First-principles data

When magnesium palladium fluoride (MgPdF4) in #82 is calculated with DFT-r2SCAN, the net magnetization is 0.0 μB/atom. We ran DFT-r2SCAN on elpasolite-type (NH4)2NaGaF6 and found that its net magnetization is 0.0 μB/atom. When zirconium cobalt arsenide (Zr6CoAs2) in #189 is calculated with DFT-r2SCAN, the net magnetization is 0.0 μB/atom. We ran DFT-r2SCAN on GaAlO3 in Pnma and found that its net magnetization is 0.0 μB/atom. When Nb12AlGe2Sb in #202 is calculated with DFT-PBEsol, the net magnetization is 0.0 μB/atom. We ran DFT-PBEsol on intermetallic Sr2MgCd2 in #71 and found that its net magnetization is 0.0 μB/atom. We ran DFT-r2SCAN on potassium calcium rhodium arsenide (KCaRh4As4) in #65 and found that its net magnetization is 0.0 μB/atom. When strontium lanthanum tantalum nitride (SrLaTa2N5) in #123 is calculated with DFT-PBEsol, the net magnetization is 0.0 μB/atom. When calcium copper iron oxide (Ca2CuFeO6) in #148 is calculated with r2SCAN+U, the net magnetization is 0.0 μB/atom. When calcium platinum silicide (Ca2Pt3Si5) in #72 is calculated with DFT-r2SCAN, the net magnetization is 0.0 μB/atom. When potassium strontium tantalum oxide (KSrTaO4) in #107 is calculated with DFT-r2SCAN, the net magnetization is 0.0 μB/atom. When intermetallic RbPdPb in #11 is calculated with DFT-PBEsol, the net magnetization is 0.0 μB/atom.